Simulation summary

CuIr3Zn4 (I4/mmm), Li replacing Zn, 12.5% Li-doped; r2SCAN meta-GGA; lattice constant a 4.203 Å; lattice constant c 11.92 Å; mean distance from the doped site to its 8 nearest neighbours 2.563 Å; change in volume per atom -1.121 %
At2Br, atomically thin sheet; r2SCAN meta-GGA; lattice constant a 4.735 Å; lattice constant b 12.77 Å; height between the outermost atoms 4.201 Å
FePt14Ta (P4/mmm); GGA-PBEsol; lattice constant a 5.517 Å; lattice constant c 7.866 Å
Al11LaMn (P-1), Ni replacing Al (next to 10 Al), sublattice concentration 1/22; r2SCAN meta-GGA; lattice constant a 5.172 Å; lattice constant b 6.884 Å; lattice constant c 6.943 Å; mean distance from the doped site to its 10 nearest neighbours 2.657 Å; change in volume per atom -2.660 %